Calculated properties

Q: What does r2SCAN+rVV10 give for the band of the Hf-O stretch of OH bonded to Hf (one mode per cell) at the reacting site before the step Hf-O-H* + Hf(NMe2)4 → Hf-O-Hf(NMe2)3* + HNMe2 (earlier: HfCl4 binds at O-H and loses Cl as HCl, then H2O replaces the grafted group's Cl with OH, releasing HCl (three times)) on hydroxylated α-cristobalite SiO2(101) (single silanols, 4.9 OH/nm²) (supercell cross-section 1.6 nm²) (remark: not checked against measurements; less sure, as it couples to atoms that were held)?
A: The infrared intensity (per cell, field normal to the surface) is 100 km/mol.